| formula | space group | theory | remark | result |
|---|---|---|---|---|
| LiSe5S3 | P1 | BEEF-vdW | doubtful: this method may have relaxed the cell to another structure than the given one | DOS near EF (about ±0.4 eV) 0.222 states/eV per atom |
| Ba2Sr2In3GaAl4 | I4mm, No. 107 | HSE06 hybrid DFT | - | DOS near EF (about ±0.4 eV) 0.235 states/eV per atom; mixing enthalpy with respect to P4mm BaSrGa2Al2 and P4mm BaSrIn2Al2 7.347 meV/atom |
| AgNi5 | Cmmm, No. 65 | vdW-DF-cx | - | DOS near EF (about ±0.4 eV) 1.560 states/eV per atom; near-EF spin polarization -55.98 %; maximum atom-resolved spin moment 0.552 μ_B |
| CdGe2 | R-3m, No. 166 | r2SCAN meta-GGA | - | DOS near EF (about ±0.4 eV) 0.291 states/eV per atom; highest zone-center phonon frequency of the computed cell 228.5 1/cm |
| fluorite-type LaH2 | - | PBEsol+SOC | - | DOS near EF (about ±0.4 eV) 0.319 states/eV per atom |
| La2HfZn3In6 | C2/m, No. 12 | DFT (PBEsol) | - | DOS near EF (about ±0.4 eV) 0.428 states/eV per atom; arithmetic mean of the Voigt and Reuss shear moduli 39.80 GPa; modulus of elasticity (Hill average) 100.1 GPa; highest zone-center phonon frequency of the computed cell 181.1 1/cm; mixing enthalpy with respect to P4/mmm HfZnIn2 and P4/mmm LaZnIn2 13.42 meV/atom; ν_VRH 0.258 |
| FeCoNi3 | Cm, No. 8 | DFT-LDA | - | DOS near EF (about ±0.4 eV) 1.228 states/eV per atom; near-EF spin polarization -52.48 %; maximum atom-resolved spin moment 2.471 μ_B |
| NbTaSi | I4/mmm | HSE06 hybrid DFT | - | DOS near EF (about ±0.4 eV) 0.394 states/eV per atom |
| Si3MoRu2 | P4/mmm | MS0 | - | DOS near EF (about ±0.4 eV) 0.470 states/eV per atom |
| In4Ga2N3As3 | P3m1, No. 156 | r2SCAN meta-GGA | - | DOS near EF (about ±0.4 eV) 0.110 states/eV per atom |
| Co3RhAs4 | Pm, No. 6 | DFT (PBEsol) | - | DOS near EF (about ±0.4 eV) 0.550 states/eV per atom; arithmetic mean of the Voigt and Reuss shear moduli 81.53 GPa; modulus of elasticity (Hill average) 212.4 GPa; highest zone-center phonon frequency of the computed cell 302.0 1/cm; mixing enthalpy with respect to Pnma RhAs and Pnma CoAs 16.97 meV/atom; ν_VRH 0.302 |
| Mg6Tl2N | Fm-3m, No. 225 | HSE06 hybrid DFT | - | DOS near EF (about ±0.4 eV) 0.348 states/eV per atom |